Simulation summary

Crystal	Case	Functional	Remark	Energy barrier to the tetragonal phase [meV per formula unit]
barium-doped Hf$_{0.25}$Zr$_{0.75}$O$_{2}$ in the polar Pca2_1 phase, Ba on 3.12% of cation sites with compensating V_O on 1.56% of O sites	zero external stress, single Zr$_{24}$Hf$_{7}$BaO$_{63}$ SQS cell, concerted ferroelectric switching via tetragonal geometry	HSE06 on r²SCAN+rVV10 geometries	not checked against measurements; the tetragonal structure is distorted; the reversed state isn't stable	28.8
FE-phase ZrO$_{2}$ (Pca21) with [Al] = 6.25% of cation sites, compensating [V_O] = 1.56% of O sites and the dopants filling consecutive cation c-planes one by one	zero stress, Zr$_{30}$Al$_{2}$O$_{63}$ supercell, homogeneous polarization switching via the tetragonal phase	HSE06 on r²SCAN+rVV10 geometries	not checked against measurements; the reversed state isn't stable	26.5